Computed values

formula & method & remark & electron Schottky barrier [eV] & hole Schottky barrier [eV] \\
\hline
YIn–diamond(100) interface & r2SCAN with HSE06 band edges & this method failed its lab check & 4.75 & 0.55 \\